DFT results

## V_O with added N near the a-Al<sub>2</sub>O<sub>3</sub>/a-In<sub>3</sub>GaZn<sub>2</sub>O<sub>8</sub> interface, a-In<sub>3</sub>GaZn<sub>2</sub>O<sub>8</sub> side of interface 2, d = 6.7 Å
TASK results
remark: one site in one model; a metastable level in HSE06; the glass itself may hold the carrier; the defect moves or rebonds away from this site; includes a wider rearrangement of the stack; an unsure charge correction; the same calculation in HSE06 missed its lab check
transition level above valence band of amorphous In3GaZn2O8 (+4/+3): 0.96 eV

## regular O atom (as a self-trapping site) near the interface of amorphous HfO2 on amorphous In3GaZn2O8, 1.3 Å deep in the a-In<sub>3</sub>GaZn<sub>2</sub>O<sub>8</sub> layer measured from interface 1, bonded to 1 Hf and 2 In
HSE06 results
remark: one site in one model; a metastable level; the glass itself may hold the carrier; this method missed its lab check
transition level above valence band of amorphous In3GaZn2O8 (+2/+1): 0.41 eV
transition level below conduction band of amorphous In3GaZn2O8 (+2/+1): 1.86 eV
transition level above valence band of amorphous HfO2 (+2/+1): 0.77 eV
transition level below conduction band of amorphous HfO2 (+2/+1): 4.78 eV